DFT results

Formula & Functional & Mo-C bond length in the transition state (breaking bond) [Å] & Length of the forming C-H bond in the transition state [Å] & Transition-state imaginary-mode wavenumber with immobile slab atoms, sign dropped [cm^-1] & Bader charge on the adsorbate in the transition state (net) [e] & ZPE correction to E$_a$,fwd [eV] \\
\hline
MoO$_2$(CH$_3$)Cl + H → MoO$_2$Cl + CH$_4$ reaction with all species adsorbed on Mo(111) & rev-vdW-DF2 & 2.33 & 1.58 & 1032 & -1.97 & 0.02 \\